{"compound": "Re8CuAl5", "space_group": "P4/nmm", "method": "r2SCAN meta-GGA", "atomic volume [Å³ per atom]": 14.0}
{"compound": "Ti2Mo2N3", "space_group": "I4/mmm", "method": "r2SCAN meta-GGA", "atomic volume [Å³ per atom]": 10.7}
{"compound": "In2Ti2O7", "space_group": "Fd-3m", "method": "HSE06 hybrid DFT", "atomic volume [Å³ per atom]": 11.1}
{"compound": "Zr4TiN5", "space_group": "I4/m", "method": "r2SCAN meta-GGA", "atomic volume [Å³ per atom]": 11.6}